With rev-vdW-DF2, we obtain for an isolated Ru adatom on the bare MgO(100) surface (remark: the same calculation in r2SCAN+rVV10 missed its lab check on metal adatoms) an adatom binding energy relative to the free atom (negative = bound) of -1.437 eV.